Calculated properties

According to r²SCAN+rVV10, Ge,Sn-codoped polar orthorhombic ZrO2 (Pca2₁) with 6.25% Ge and 6.25% Sn on the cation sites (stress-free boundary conditions, one quasirandom Zr28Ge2Sn2O64 simulation cell, whole-cell polarization switching that swaps polar and spacer layers) has an average volume per cation in the transition-state structure of 33.98 Å3 and a calculated energy gap (at the transition state) of 4.37 eV.

According to PBEsol ΔSCF on r²SCAN geometries, Au on Al's site in wurtzite AlN (P63mc) (charge -2, atom: Al with 4 N at 1.81 to 1.91 Å, 3.1 Å from the defect) (remark: such values missed their lab check, which had only other elements) has an Al 2p BE shift vs. pristine crystal of -1.15 eV.